Simulation summary

At the optB88-vdW//r2SCAN+rVV10 level, the reaction HfCp(NMe2)3 → C11H22HfN3* + H* (by C-H scission; HfCp(NMe2)3 = (cyclopentadienyl)tris(dimethylamido)hafnium) at a full inhibitor layer of HCOOH (bound by HCOOH → CHO2* + ½ H2; 7.6 per nm²), less one molecule per cell, on bare ruthenium(0001) (1.57 nm² cell) (remark: not checked against measurements; a product has no bond to the surface, and might desorb; the inhibitors move aside, over an unknown barrier) shows a reaction energy (from the separated reactants to the adsorbed products) of -0.29 eV.

At the rev-vdW-DF2//r2SCAN+rVV10 level, the reaction SiH2(g) → SiH2* (addition to dangling bonds; the Si atom bridges the two sites) at two neighbouring atoms of a step's edge (bare Si and bare Si) on otherwise H-covered Si(001)-2×1 with unrebonded SB steps (4.73 nm² cell) (remark: r2SCAN+rVV10 missed its lab check on barriers; a barrierless path may exist; a spin crossing wasn't calculated) shows a reverse barrier of 1.30 eV.

According to TASK on r2SCAN geometries, hexagonal SiC (4H, P6₃mc) with 3.0×10²¹ As atoms/cm³ occupying 6.25% of the Si positions (periodic array of neutral dopants, site beside 4 C (quasi-cubic), at the undoped r2SCAN lattice, site symmetry 3m, no spin-orbit coupling) (remark: the same calculation in HSE06 missed its lab check; another form is close in energy, and other methods may prefer it) has a calculated change in the band gap (undoped host with as many electrons in jellium) of -0.077 eV, an optical effective mass (undoped host with as many electrons in jellium) of 0.489 m_e and a unscreened plasma energy (undoped host with as many electrons in jellium) of 2.92 eV.

At the PBE0-D3(BJ)//ωB97X-D3(BJ) level, the gas-phase dissociation P(OMe)3 → P(OMe)2 + OCH3 (remark: not checked against measurements) shows a bond dissociation energy at 0 K of 3.71 eV.

According to r2SCAN+rVV10, Ti(OiPr)4 adsorbed on β-Si3N4(0001) with 6.0 NH2 and 6.0 NH per nm² (coverage 0.67 per nm², intact) has a net Bader charge on the adsorbate of -0.08 e and a vacuum level shift on adsorption of 0.29 eV.

At the PBEsol on HSE06 geometries level, the H_i–V_As center in cubic gallium monoarsenide (charge -1, spin 1/2, about C1 symmetry, nucleus: Ga with 4 As at 2.45 to 2.46 Å, 4.13 Å from the atom with the most spin) (remark: this charge is never the stable one; the isotropic part lacks core polarization) shows an isotropic ⁶⁹Ga hyperfine coupling a of 146 MHz and an axial ⁶⁹Ga hyperfine coupling b (A∥ = a + 2b) of 6.20 MHz.

According to PBE0-D3(BJ)//ωB97X-D3(BJ), the gas-phase dissociation Ir(O)H2 → Ir(O)H + H (remark: not checked against measurements) has a bond dissociation energy at 0 K of 2.85 eV.

At the LAK with a full core hole on r2SCAN geometries level, an O atom (neighbours Ga at 2.02 Å (which has 4 O), Zn at 2.03 Å (4 O), In at 2.14 Å (5 O), In at 2.15 Å (5 O); 2.39 Å from the defect) at an O vacancy (charge 0; the missing O was bonded to 1 In, 1 Ga and 2 Zn; nearest metals Ga at 1.7 Å, In at 1.8 Å, Zn at 1.9 Å, Zn at 2.8 Å and Zn at 2.9 Å) in amorphous In-Ga-Zn oxide (In:Ga:Zn = 5:1:6) (1 eV broadening, energy scale calibrated to ZnO's measured peak) (remark: not checked against measurements; a learned potential made the glass) shows a peak cross-section of the O K-edge absorption (1st of 3 peaks) of 1.16 Mb, a peak cross-section of the O K-edge absorption (2nd of 3 peaks) of 0.70 Mb and a peak cross-section of the O K-edge absorption (3rd of 3 peaks) of 0.39 Mb.

According to HSE06 on r2SCAN geometries, an In atom (bonded to 5 O; to 6 O without the defect; 2.61 Å from the defect) at an O vacancy (charge +2; the missing O was bonded to 2 In, 1 Ga and 1 Zn; nearest metals Zn at 1.9 Å, Ga at 2.0 Å, In at 2.4 Å, In at 2.6 Å and Ga at 3.3 Å) in amorphous In-Ga-Zn oxide (In:Ga:Zn = 2:1:2) (remark: such values missed their lab check, which had only other elements; a learned potential made the glass) has a quadrupole coupling C_Q of ¹¹⁵In of -273 MHz.

According to ωB97M-V/SMD//B3LYP-D4, the sixth transition state in the aqueous cleavage of the Si-O bond of Si(OH)F2-OSiH3 (a cluster model of SiO2) by two HF (3 further explicit waters, etchant at 1 mol/L, its parts already together, associative path; at this point: Si-O breaks and H transfer) has a Si-O Wiberg bond order (bond to the leaving group) of 0.05, an intrinsic atomic orbital charge on the central Si of 2.06 e and an intrinsic atomic orbital charge on the leaving O of -0.87 e.

According to r2SCAN, a Ga atom (bonded to 4 O; 2.51 Å from the defect) at interstitial H (charge -1; as a hydroxyl; nearest metals Ga at 2.4 Å, Ga at 2.5 Å, Zn at 2.5 Å, Ga at 2.8 Å and In at 2.8 Å) in a-InGaZnO4 (cooling rate 3 K/ps) (remark: not checked against measurements; a learned potential made the glass; the structure isn't a minimum in HSE06; metals trap two of the electrons, and in HSE06 such forms are almost never as stable as charge +1; includes a lasting rearrangement of the glass; without the cell's charged background, about 0.2 eV higher per unit of positive charge; with the core hole its sign may differ) has an initial-state Ga 1s binding-energy shift (relative to its element's mean in the defect-free film) of -0.04 eV and an initial-state Ga 1s binding-energy shift (relative to the same atom without the defect) of -0.04 eV.

According to LAK on r2SCAN geometries, a Ga atom (bonded to 4 O; 3.73 Å from the defect) at an O vacancy (charge 0; the missing O was bonded to 1 In, 2 Ga and 1 Zn; nearest metals In at 1.4 Å, Ga at 1.8 Å, Zn at 2.5 Å, Ga at 2.5 Å and Ga at 3.5 Å) in amorphous In-Ga-Zn oxide (In:Ga:Zn = 1:2:1) (remark: such values missed their lab check; a learned potential made the glass; the sign means little, as η is near 1) has a quadrupole coupling C_Q of ⁷¹Ga of -22.7 MHz.